First-principles data

We ran LDA on barium ruthenium titanium oxide (Ba3RuTi2O9) in P4/mmm, #123 (remark: doubtful: it includes the strain energy of another functional's geometry) and found that its energy of formation is -3.05 eV per atom.
We ran AM05 on iridium antimonide (Ir2Sb) in Fm-3m, #225 and found that its elastic constant C44 is 63.43 GPa, its Poisson's ratio (Hill average) is 0.358, its longitudinal speed of sound in a polycrystal is 4.473 km/s, its transverse speed of sound in a polycrystal is 2.101 km/s and its elastic Debye temperature is 269.2 K.
When ordered In0.75Ga0.25Te in P3m1, #156 (-1% biaxial strain in the (0001) plane) is calculated with PBE+D3(BJ), the calculated smallest direct gap is 0.338 eV.
We ran GGA-PBEsol on Pb6SSe3Te2 in Pm (+3% uniaxial strain along [001], other dimensions held) (remark: doubtful: the gap is so narrow that the bands may be inverted) and found that its mean electron mass is 0.14 electron masses.